formula & symmetry & system & method & result \\
\hline
rhombohedral ordered InP$_{0.2}$As$_{0.4}$Sb$_{0.4}$ & R3m & (0001) in-plane biaxial strain of +3% & DFT (PBE) & strain energy E$_s$ 15.28 meV atom⁻¹; half-trace of the in-plane stress tensor (compression negative) 2.454 GPa \\
CoPd & P4/mmm & -1% biaxial strain in the (001) plane & MACE-MPA-0 (machine-learned potential) & strain energy E$_s$ 1.909 meV atom⁻¹; half-trace of the in-plane stress tensor (compression negative) -2.336 GPa \\
monoclinic Ge2 O8 Si1 Zr1 & C2 & (001) in-plane biaxial strain of -1.5% & DFT (PBEsol) & strain energy E$_s$ 1.022 meV atom⁻¹; half-trace of the in-plane stress tensor (compression negative) -0.261 GPa \\
AlGa5P6 & Cm & +1% biaxial strain in the (100) plane & DFT (PBE) & strain energy E$_s$ 2.164 meV atom⁻¹; half-trace of the in-plane stress tensor (compression negative) 1.757 GPa \\
trigonal ordered Si$_{0.5}$Ge$_{0.5}$ & P3m1 & +1.6% biaxial (0001) strain at constant perpendicular cell length & PET-OMAD-S (machine-learned potential) & strain energy E$_s$ 6.268 meV atom⁻¹; half-trace of the in-plane stress tensor (compression negative) 2.846 GPa \\
cubic perovskite CsCdF3 & Pm-3m & +3.6% uniaxial strain along [001], other dimensions held & CHGNet 0.3.0+D3(BJ) (machine-learned potential) & strain energy E$_s$ 5.899 meV atom⁻¹; σ (uniaxial, tension positive) 2.578 GPa \\
trigonal Ag1 Cl6 Cs2 Ga1 & P$\bar{3}$m1 & +2.4% axial strain in the [0001] direction & SevenNet-l3i5+D3(BJ) (machine-learned potential) & strain energy E$_s$ 1.748 meV atom⁻¹; σ (uniaxial, tension positive) 0.797 GPa \\
hexagonal ordered Ge$_{0.75}$Si$_{0.25}$ & P$\bar{6}$m2 & +2% axial strain in the [0001] direction & PET-OMAD-S (machine-learned potential) & strain energy E$_s$ 3.770 meV atom⁻¹; σ (uniaxial, tension positive) 2.683 GPa \\